{"compound": "4H-SiC", "system": "C-site vacancy (V(C)), 4H polytype, charge -1, spin 1/2, on the quasi-cubic site of C, about Cs symmetry, nucleus: C with 4 Si at 1.88 to 1.89 Å, 4.79 Å from the atom with the most spin, mean of 2 alike", "method": "r2SCAN on HSE06 geometries", "remark": "in a test radical the isotropic part was over 25% off the all-electron value", "isotropic ¹³C hyperfine coupling a [MHz]": 8.22, "axial ¹³C hyperfine coupling b (A∥ = a + 2b) [MHz]": 1.24}